Calculated properties

r2SCAN+U gives K₂CuNiO₄ (space group Pmn2₁, No. 31) a formation energy of -1.19 eV/atom. r2SCAN+rVV10 gives Mg₂In₃Te₄ (space group P-3m1, No. 164) a computed band gap of 0.00 eV.